Simulation summary

| Compound | Symmetry | Functional | Remark | Result |
|---|---|---|---|---|
| ordered Ba₀.₅Sr₀.₅TiO₃ | P4mm | PBEsol | doubtful | hole mass (harmonic mean over directions) 1.138 m_e |
| ordered Sn₀.₅Si₀.₅C | R3m | PBEsol | - | lowest optical phonon at the zone centre (negative if imaginary) 167.3 cm⁻¹; mean electronic relative permittivity 8.349 |